Computed values

Within r2SCAN + T-matrix and Boltzmann transport, Ga on C's site in 4H-SiC (space group P63mc) (4H polytype, hexagonal (h) C site, charge +2, 3 unpaired electrons, no free-carrier scattering, 1e20 defects/cm³) (remark: this method missed its lab check on dopants that give free carriers; the defect's scattering is probably a little low; leaves out scattering by the defect's spin or reorientation) is found to have a ⟨τ_ph-def⁻¹⟩ at 2 THz (IFC perturbation only) of 0.27 ns⁻¹, a ⟨τ_ph-def⁻¹⟩ at 3 THz (IFC perturbation only) of 1.4 ns⁻¹, a ⟨τ_ph-def⁻¹⟩ at 4 THz (IFC perturbation only) of 4.8 ns⁻¹, a ⟨τ_ph-def⁻¹⟩ at 6 THz (IFC perturbation only) of 88 ns⁻¹, a ⟨τ_ph-def⁻¹⟩ at 8 THz (IFC perturbation only) of 150 ns⁻¹ and a ⟨τ_ph-def⁻¹⟩ at 12 THz (IFC perturbation only) of 100 ns⁻¹.